Computed values

| Compound | Space group | Theory | Result | expt. |
|---|---|---|---|---|
| monoclinic PbH$_{3}$SBr$_{3}$ | Cm | r²SCAN shifted to the HSE06 gap + SOC | refractive index extrapolated to infinite wavelength 2.13; electronic contribution to the dielectric constant 4.55; index of refraction n for 589 nm light 2.26; zero-frequency electronic birefringence Δn(0) 0.089; birefringence (λ = 589 nm) 0.141; Abbe number (ν$_{d}$) 10 | - |
| RbGaPo2 | I4/mcm | r²SCAN shifted to the HSE06 gap + SOC | refractive index extrapolated to infinite wavelength 3.01; electronic contribution to the dielectric constant 9.05; index of refraction n for 589 nm light 3.13; zero-frequency electronic birefringence Δn(0) 0.507; birefringence (λ = 589 nm) 0.943; E$_{onset}$ (direct absorption, α = 1/μm) 1.49 eV | - |
| monoclinic Ca$_{2}$YOsO$_{6}$ | P2$_{1}$/c | r²SCAN shifted to the HSE06 gap | refractive index extrapolated to infinite wavelength 2.12; electronic contribution to the dielectric constant 4.52; index of refraction n for 589 nm light 2.23; zero-frequency electronic birefringence Δn(0) 0.032; birefringence (λ = 589 nm) 0.067; E$_{onset}$ (direct absorption, α = 1/μm) 2.84 eV | - |
| CaFePuO6 | P-31c | r²SCAN+U shifted to the HSE06 gap | refractive index extrapolated to infinite wavelength 2.27; electronic contribution to the dielectric constant 5.14; index of refraction n for 589 nm light 2.45; zero-frequency electronic birefringence Δn(0) 0.268; birefringence (λ = 589 nm) 0.369; Abbe number (ν$_{d}$) 5.9 | - |
| orthorhombic KBaI$_{3}$ | Cmcm | r²SCAN+rVV10 shifted to the HSE06 gap | refractive index extrapolated to infinite wavelength 1.83; electronic contribution to the dielectric constant 3.35; index of refraction n for 589 nm light 1.88; zero-frequency electronic birefringence Δn(0) 0.011; birefringence (λ = 589 nm) 0.013; Abbe number (ν$_{d}$) 25 | - |
| Cu2SnI4 | C2/m | r²SCAN+rVV10 shifted to the HSE06 gap | refractive index extrapolated to infinite wavelength 2.46; electronic contribution to the dielectric constant 6.07; index of refraction n for 589 nm light 2.67; zero-frequency electronic birefringence Δn(0) 0.148; birefringence (λ = 589 nm) 0.204; E$_{onset}$ (direct absorption, α = 1/μm) 2.91 eV | - |
| tetragonal NaCuPS$_{4}$ | I4/mcm | r²SCAN shifted to the HSE06 gap | refractive index extrapolated to infinite wavelength 2.55; electronic contribution to the dielectric constant 6.53; index of refraction n for 589 nm light 1.00; zero-frequency electronic birefringence Δn(0) 0.686; birefringence (λ = 589 nm) 0.157; E$_{onset}$ (direct absorption, α = 1/μm) 1.77 eV | - |
| monoclinic KH$_{2}$PO$_{2}$ | C2/c | r²SCAN shifted to the HSE06 gap | refractive index extrapolated to infinite wavelength 1.54; electronic contribution to the dielectric constant 2.38; index of refraction n for 589 nm light 1.56; zero-frequency electronic birefringence Δn(0) 0.049; birefringence (λ = 589 nm) 0.050; Abbe number (ν$_{d}$) 60 | - |
| Ag2SiAs2 | I-42d | r²SCAN shifted to the HSE06 gap | refractive index extrapolated to infinite wavelength 3.66; electronic contribution to the dielectric constant 13.4; index of refraction n for 589 nm light 4.63; zero-frequency electronic birefringence Δn(0) 0.050; birefringence (λ = 589 nm) 0.102; E$_{onset}$ (direct absorption, α = 1/μm) 1.16 eV | - |
| orthorhombic Ca$_{3}$(PO$_{4}$)$_{2}$ | Amm2 | r²SCAN shifted to the HSE06 gap | refractive index extrapolated to infinite wavelength 1.63; electronic contribution to the dielectric constant 2.66; index of refraction n for 589 nm light 1.64; zero-frequency electronic birefringence Δn(0) 0.019; birefringence (λ = 589 nm) 0.019; Abbe number (ν$_{d}$) 68 | Ca3(PO4)2 (phase not stated): refractive index 1.629 (at 589 nm); Ca3(PO4)2 (α, P21/c): size of the birefringence 0.003 |
| monoclinic C$_{8}$H$_{3}$BrS$_{3}$ | P2$_{1}$/c | r²SCAN+rVV10 shifted to the HSE06 gap | refractive index extrapolated to infinite wavelength 2.03; electronic contribution to the dielectric constant 4.10; index of refraction n for 589 nm light 2.11; zero-frequency electronic birefringence Δn(0) 0.477; birefringence (λ = 589 nm) 0.545; Abbe number (ν$_{d}$) 15 | - |
| trigonal RbDySnCl$_{6}$ | P312 | r²SCAN+rVV10 shifted to the HSE06 gap | refractive index extrapolated to infinite wavelength 1.78; electronic contribution to the dielectric constant 3.18; index of refraction n for 589 nm light 1.83; zero-frequency electronic birefringence Δn(0) 0.055; birefringence (λ = 589 nm) 0.064; Abbe number (ν$_{d}$) 23 | - |
| monoclinic C$_{6}$H$_{14}$Mn$_{2}$N$_{2}$O$_{10}$P$_{2}$ | P2$_{1}$/c | r²SCAN+rVV10 shifted to the HSE06 gap | refractive index extrapolated to infinite wavelength 1.63; electronic contribution to the dielectric constant 2.66; index of refraction n for 589 nm light 1.65; zero-frequency electronic birefringence Δn(0) 0.077; birefringence (λ = 589 nm) 0.085; Abbe number (ν$_{d}$) 52 | - |
| orthorhombic ordered Ba$_{0.5}$Sr$_{0.5}$Al$_{2}$O$_{4}$ | Imm2 | r²SCAN shifted to the HSE06 gap | refractive index extrapolated to infinite wavelength 1.66; electronic contribution to the dielectric constant 2.77; index of refraction n for 589 nm light 1.68; zero-frequency electronic birefringence Δn(0) 0.011; birefringence (λ = 589 nm) 0.011; Abbe number (ν$_{d}$) 60 | - |
| cubic YIrZn$_{4}$ | F$\bar{4}$3m | r²SCAN shifted to the HSE06 gap | refractive index extrapolated to infinite wavelength 4.60; electronic contribution to the dielectric constant 21.1; index of refraction n for 589 nm light 5.88; E$_{onset}$ (direct absorption, α = 1/μm) 1.27 eV; calculated absorption edge offset above E$_{g}$ 0.28 eV; E$_{onset}$ (direct absorption, α = 10/μm) 1.50 eV | - |
| triclinic C$_{14}$H$_{14}$CoN$_{2}$O$_{4}$ | P$\bar{1}$ | r²SCAN+rVV10 shifted to the HSE06 gap | refractive index extrapolated to infinite wavelength 1.75; electronic contribution to the dielectric constant 3.07; index of refraction n for 589 nm light 1.82; zero-frequency electronic birefringence Δn(0) 0.384; birefringence (λ = 589 nm) 0.499; Abbe number (ν$_{d}$) 11 | - |